Crystal & Space group & System & expt. & Method & Remark & Result \\
\hline
Al$_{4}$PAs$_{3}$ & No. 156 & (11$\bar{2}$0) facet, 6.0 Å film & - & r2SCAN & - & calculated smallest direct gap 1.479 eV \\
ZrTiSi$_{2}$O$_{8}$ & No. 82 & - & - & HSEsol & - & calculated band gap 4.0 eV \\
Ti$_{4}$Co$_{7}$Ge$_{6}$ & No. 229 & neutral H at an interstitial site (H$_{i}$), 34-atom cell & - & LDA & doubtful: the average over energy may be far from the value at the Fermi level itself, and can even change the other way & density of states within about 0.4 eV of the Fermi level 0.807 states/eV per atom \\
Ba$_{3}$CaAu & No. 221 & neutral interstitial Ba (Ba$_{i}$), 35-atom cell & - & HSE06 & doubtful: a label or description may not fit the structure that was computed & density of states within about 0.4 eV of the Fermi level 1.044 states/eV per atom \\
SrGa2S4 & Cccm & K substituting for Sr, 1 in 4 & undoped SrGa2S4 (orthorhombic, Fddd): band gap = 4.4 eV & r2SCAN & - & calculated widest gap near the Fermi level 3.107 eV; calculated gap between filled and empty levels 0.000 eV \\
SrTcO$_{3}$ & No. 12 & (100) facet, 12.2 Å film & - & PBEsol+DMFT & - & largest lasting moment of a d shell in the paramagnet 0.052 μB; largest instantaneous moment of a d shell 1.689 μB \\
In$_{7}$N$_{3}$P$_{3}$As & No. 8 & - & - & r2SCAN & - & density of states within about 0.4 eV of the Fermi level 0.035 states/eV per atom \\
YSc4Pd5 & P4/mmm & (110) surface, 9.4 Å film & - & r2SCAN & - & work function 3.4 eV \\